| Crystal | Symmetry | Case | Theory | Remark | Result |
|---|---|---|---|---|---|
| AlPtTa | Imma, No. 74 | - | r2SCAN+rVV10 | - | D(E) averaged from about 0.2 eV below to about 0.2 eV above EF 0.511 states/eV per atom |
| ZnCu₂SiS₂Se₂ | Fmm2, No. 42 | - | HSE | - | V/N 19.8 Å³ per atom |
| ZrCo2Sb2 | I4/mmm | - | HSE12 | doubtful: it relaxed to a cell whose proportions differ from the given one's by over 8% | D(E) averaged from about 0.2 eV below to about 0.2 eV above EF 0.373 states/eV per atom; spin polarisation near the Fermi level -16.54 %; highest spin moment of any atom 1.525 μB |
| Cd4SSeTe2 | R3m | +1% biaxial strain in the (0001) plane, other dimensions held | Stillinger-Weber (force field) | without LO-TO splitting | highest phonon wavenumber at q = 0 (without LO–TO splitting) 337 cm⁻¹ |